LaBiO2S (space group P21/m) was studied in MACE-MPA-0 (machine-learned potential), where its shear modulus (Hill average) equals 21.43 GPa, its Young's modulus (Hill average) equals 57.06 GPa, its highest zone-centre vibration of the computed cell equals 422.8 cm⁻¹, its Poisson's ratio (Hill average) equals 0.331, its longitudinal speed of sound in a polycrystal equals 3.583 km/s and its transverse speed of sound in a polycrystal equals 1.800 km/s.
Within PBEsol, Cl2Sr2Te (space group P-3m1, No. 164) is found to have a shear modulus (Hill average) of 17.19 GPa, a Young's modulus (Hill average) of 44.59 GPa, an elastic constant C11 of 55.68 GPa, an elastic constant C12 of 26.83 GPa and an elastic constant C13 of 28.69 GPa.
Within r²SCAN, yttrium scandate (YScO3) (space group R3c, No. 161) is found to have a shear modulus (Hill average) of 77.59 GPa, a Young's modulus (Hill average) of 199.9 GPa, an elastic constant C11 of 305.1 GPa, an elastic constant C12 of 146.8 GPa and an elastic constant C13 of 95.42 GPa.
Within SevenNet-l3i5 (machine-learned potential), S8SnVWZr (space group P-1, No. 2) is found to have a shear modulus (Hill average) of 17.08 GPa, a Young's modulus (Hill average) of 43.38 GPa, a Poisson's ratio (Hill average) of 0.270, a longitudinal speed of sound in a polycrystal of 3.485 km/s, a transverse speed of sound in a polycrystal of 1.956 km/s and an elastic Debye temperature of 232.2 K.
Within BLYP, aluminium niobate (AlNbO4) (space group F-43m, No. 216) is found to have a shear modulus (Hill average) of 20.44 GPa, a Young's modulus (Hill average) of 56.92 GPa, an elastic constant C11 of 105.6 GPa, an elastic constant C12 of 79.33 GPa and an elastic constant C44 of 27.49 GPa.
Cs2Rb2Br3I (space group Cmmm) was studied in PET-OMAD-S (machine-learned potential), where its shear modulus (Hill average) equals 5.34 GPa, its Young's modulus (Hill average) equals 14.01 GPa, its highest zone-centre vibration of the computed cell equals 90.37 cm⁻¹, its energy of mixing from Rb4Br3I and Cs4Br3I in the Cmmm structure equals 5.080 meV/atom, its Poisson's ratio (Hill average) equals 0.312 and its longitudinal speed of sound in a polycrystal equals 2.311 km/s.
Within PET-OMat-S (machine-learned potential), Cs4Au2SbP (space group Amm2) is found to have a shear modulus (Hill average) of 3.66 GPa, a Young's modulus (Hill average) of 10.06 GPa, a highest zone-centre vibration of the computed cell of 285.9 cm⁻¹, a Poisson's ratio (Hill average) of 0.372, a longitudinal speed of sound in a polycrystal of 1.808 km/s and a transverse speed of sound in a polycrystal of 0.816 km/s.
RuTa2W2 (space group I4/mmm, No. 139) was studied in MACE-MPA-0 (machine-learned potential), where its shear modulus (Hill average) equals 114.0 GPa, its Young's modulus (Hill average) equals 303.0 GPa, its elastic constant C11 equals 446.0 GPa, its elastic constant C12 equals 208.3 GPa, its elastic constant C13 equals 221.5 GPa and its elastic constant C33 equals 460.6 GPa.
MgHg4Se4Te (space group I-4m2) was studied in MACE-MPA-0 (machine-learned potential), where its shear modulus (Hill average) equals 14.25 GPa, its Young's modulus (Hill average) equals 38.04 GPa, its elastic constant C11 equals 63.13 GPa, its elastic constant C12 equals 21.15 GPa, its elastic constant C13 equals 33.20 GPa and its elastic constant C33 equals 45.66 GPa.
AlMgZn (space group P-62m, No. 189) was studied in PET-OMAD-S (machine-learned potential), where its shear modulus (Hill average) equals 26.60 GPa, its Young's modulus (Hill average) equals 69.73 GPa, its elastic constant C11 equals 95.46 GPa, its elastic constant C12 equals 45.18 GPa, its elastic constant C13 equals 45.74 GPa and its elastic constant C33 equals 88.74 GPa.
EuFLiS (space group P4/nmm, No. 129) was studied in PBEsol, where its shear modulus (Hill average) equals 37.01 GPa, its Young's modulus (Hill average) equals 91.18 GPa, its elastic constant C11 equals 113.8 GPa, its elastic constant C12 equals 24.59 GPa, its elastic constant C13 equals 37.29 GPa and its elastic constant C33 equals 85.94 GPa.
Y2Ni3P4 (space group P-4m2) was studied in PET-OMat-S (machine-learned potential), where its shear modulus (Hill average) equals 80.94 GPa, its Young's modulus (Hill average) equals 201.2 GPa, its elastic constant C11 equals 237.1 GPa, its elastic constant C12 equals 66.02 GPa, its elastic constant C13 equals 88.49 GPa and its elastic constant C33 equals 215.3 GPa.
CaMg2NBi (space group P4/mmm) was studied in PBEsol, where its shear modulus (Hill average) equals 54.46 GPa, its Young's modulus (Hill average) equals 129.7 GPa, its highest zone-centre vibration of the computed cell equals 436.9 cm⁻¹, its Poisson's ratio (Hill average) equals 0.191, its longitudinal speed of sound in a polycrystal equals 5.101 km/s and its transverse speed of sound in a polycrystal equals 3.153 km/s.
Within PET-MAD-S 1.6 (machine-learned potential), Ag2Pd5Pt (space group Immm, No. 71) is found to have a shear modulus (Hill average) of 50.88 GPa, a Young's modulus (Hill average) of 138.0 GPa, a highest zone-centre vibration of the computed cell of 219.6 cm⁻¹, an energy of mixing from Pd3Ag and Pt3Ag in the Cmmm structure of -24.07 meV/atom, a Poisson's ratio (Hill average) of 0.356 and a longitudinal speed of sound in a polycrystal of 4.242 km/s.
Within PET-OMat-S (machine-learned potential), NbIrLi (space group P-62m) is found to have a shear modulus (Hill average) of 44.86 GPa, a Young's modulus (Hill average) of 123.4 GPa, an elastic constant C11 of 232.7 GPa, an elastic constant C12 of 131.0 GPa, an elastic constant C13 of 123.5 GPa and an elastic constant C33 of 264.9 GPa.
Within SevenNet-l3i5 (machine-learned potential), AgScZr2 (space group Pmm2) is found to have a shear modulus (Hill average) of 26.90 GPa, a Young's modulus (Hill average) of 71.87 GPa, a Poisson's ratio (Hill average) of 0.336, a longitudinal speed of sound in a polycrystal of 4.106 km/s, a transverse speed of sound in a polycrystal of 2.041 km/s and an elastic Debye temperature of 245.0 K.
AlGa2N2P (space group Imm2, No. 44) was studied in PET-OMAD-S (machine-learned potential), where its shear modulus (Hill average) equals 65.68 GPa, its Young's modulus (Hill average) equals 169.7 GPa, its Poisson's ratio (Hill average) equals 0.292, its Vickers hardness (empirical estimate) equals 9.918 GPa, its longitudinal speed of sound in a polycrystal equals 7.013 km/s and its transverse speed of sound in a polycrystal equals 3.802 km/s.
Within PET-OMat-S (machine-learned potential), AgAl2B6 (space group P6/mmm, No. 191) is found to have a shear modulus (Hill average) of 65.20 GPa, a Young's modulus (Hill average) of 176.5 GPa, an elastic constant C11 of 472.3 GPa, an elastic constant C12 of 145.3 GPa, an elastic constant C13 of 56.96 GPa and an elastic constant C33 of 376.6 GPa.
Within SevenNet-0 (machine-learned potential), YV2Ge2 (space group I4/mmm) is found to have a shear modulus (Hill average) of 15.28 GPa, a Young's modulus (Hill average) of 43.81 GPa, an elastic constant C11 of 107.8 GPa, an elastic constant C12 of 106.8 GPa, an elastic constant C13 of 98.77 GPa and an elastic constant C33 of 186.4 GPa.
Within PET-MAD-S 1.6+D3(BJ) (machine-learned potential), Hf4S6Se4Zr (space group P3m1, No. 156) is found to have a shear modulus (Hill average) of 22.89 GPa, a Young's modulus (Hill average) of 56.61 GPa, an elastic constant C11 of 130.2 GPa, an elastic constant C12 of 25.27 GPa, an elastic constant C13 of 9.46 GPa and an elastic constant C33 of 36.56 GPa.
Within PET-OMAD-S (machine-learned potential), AgRhS2 (space group P-3m1, No. 164) is found to have a shear modulus (Hill average) of 12.29 GPa, a Young's modulus (Hill average) of 35.48 GPa, an elastic constant C11 of 156.7 GPa, an elastic constant C12 of 91.09 GPa, an elastic constant C13 of 81.40 GPa and an elastic constant C33 of 133.7 GPa.
MnPt7 (space group Fm-3m, No. 225) was studied in PBEsol (remark: not the ground state), where its shear modulus (Hill average) equals 87.74 GPa, its Young's modulus (Hill average) equals 237.1 GPa, its elastic constant C11 equals 351.9 GPa, its elastic constant C12 equals 221.8 GPa, its elastic constant C44 equals 107.2 GPa and its Poisson's ratio (Hill average) equals 0.351.
Within PET-OMat-S (machine-learned potential), AgCu3Ni2 (space group P6/mmm, No. 191) is found to have a shear modulus (Hill average) of 58.01 GPa, a Young's modulus (Hill average) of 152.1 GPa, an elastic constant C11 of 215.7 GPa, an elastic constant C12 of 99.37 GPa, an elastic constant C13 of 80.60 GPa and an elastic constant C33 of 252.0 GPa.
Fe4HfSi3 (space group P4/mmm, No. 123) was studied in HISS, where its shear modulus (Hill average) equals 175.4 GPa, its Young's modulus (Hill average) equals 435.2 GPa, its elastic constant C11 equals 510.3 GPa, its elastic constant C12 equals 173.9 GPa, its elastic constant C13 equals 150.2 GPa and its elastic constant C33 equals 545.0 GPa.